{"formula": "Hf₂Rh₆C (111) surface", "sg": "No. 225", "case": "t_film = 4.6 Å", "xc": "HSE12", "remark": "doubtful: it includes the strain energy of another functional's geometry", "surface energy σ [J m⁻²]": 2.48}
{"formula": "CsSrCl₃ (100) surface", "sg": "No. 127", "case": "t_film = 15.5 Å", "xc": "PBEsol+D4+SOC", "surface energy σ [J m⁻²]": 0.29}
{"formula": "SrSnTeO6", "sg": "P312", "case": "(11-20) surface, 5.3 Å film", "xc": "hybrid DFT (HSE06)", "surface energy σ [J m⁻²]": 1.07}
{"formula": "CaMgNi2In4", "sg": "Amm2", "case": "(010) surface, 4.2 Å film", "xc": "DFT (r2SCAN)", "surface energy σ [J m⁻²]": 0.97}